Ca2GaIrN (P4/mmm) / r2SCAN+SOC / DOS within ~0.2 eV of E_F 0.474 states/eV per atom
FeIr4 (R-3m) / HSE06 / DOS within ~0.2 eV of E_F 0.620 states/eV per atom / spin polarisation of the electronic states near the Fermi level -4.49 % / largest single-site spin moment (m_max) 3.449 Bohr magnetons
B2HfPt2 (I4/mmm) / LDA / DOS within ~0.2 eV of E_F 0.314 states/eV per atom
GeRe (P213) / HSEsol / DOS within ~0.2 eV of E_F 0.495 states/eV per atom
AgAuCa2 (P4/mmm) / r2SCAN+SOC / DOS within ~0.2 eV of E_F 0.643 states/eV per atom / Fermi-surface average of v_F 5.959 10⁵ m/s
Co2NbRu (P4/mmm), strained +3% in shear between [001] and [110] / SCAN+rVV10 / DOS within ~0.2 eV of E_F 0.858 states/eV per atom / Fermi-surface average of v_F 3.615 10⁵ m/s / E(ε) − E(0) 6.375 meV/atom / shearing stress (τ) 5.538 GPa
GeInSb (P63mc) / PBEsol / DOS within ~0.2 eV of E_F 0.438 states/eV per atom / Hill shear modulus 18.83 GPa / Hill-averaged Young's modulus 49.35 GPa / elastic stiffness coefficient c11 63.69 GPa / elastic stiffness coefficient c12 33.92 GPa / elastic stiffness coefficient c13 32.56 GPa
BiCoS (Pmn21) / MS2 / DOS within ~0.2 eV of E_F 0.247 states/eV per atom